At the DFT-PBE level, TaSiC2 (P6_3mc) shows a density of states within about 0.2 eV of the Fermi energy of 0.344 states/eV per atom. At the DFT-PBE level, Cu5S4Te (Cm) shows a density of states within about 0.2 eV of the Fermi energy of 0.825 states/eV per atom. According to DFT (LDA), TaWMoSi6 (Cm) (+4.5% shear strain between [100] and [010]) has a density of states within about 0.2 eV of the Fermi energy of 0.244 states/eV per atom, a strain energy Es of 18.20 meV per atom and a shear stress of 9.604 GPa. According to DFT-PBEsol, ScZrCo2In (Cmmm) has a density of states within about 0.2 eV of the Fermi energy of 1.002 states/eV per atom. According to RPBE, Ti2Sn (P6_3/mmc) (remark: doubtful) has a density of states within about 0.2 eV of the Fermi energy of 0.573 states/eV per atom. According to DFT-PBE, TiTaSi2 (Immm) (+3% biaxial strain in the (010) plane) has a density of states within about 0.2 eV of the Fermi energy of 0.578 states/eV per atom, a Fermi velocity averaged over the Fermi surface of 5.230 10⁵ m/s, a strain energy Es of 26.68 meV per atom and a mean in-plane stress σ∥ (positive = tensile) of 8.336 GPa. At the PW91 level, W2CoAl5 (P4/mmm) (+1.5% uniaxial strain along [100], other dimensions held) shows a density of states within about 0.2 eV of the Fermi energy of 0.419 states/eV per atom, a spin polarisation of the electronic states near the Fermi level of -53.84 %, a maximum site-projected spin moment of 1.263 μ_B, a strain energy Es of 2.594 meV per atom and a uniaxial stress (+ tensile, − compressive) of 3.628 GPa. At the DFT-r2SCAN level, MgCu6Zn (P4/mmm) (+1.6% biaxial strain in the (110) plane) shows a density of states within about 0.2 eV of the Fermi energy of 0.285 states/eV per atom, a strain energy Es of 3.975 meV per atom and a mean in-plane stress σ∥ (positive = tensile) of 3.514 GPa.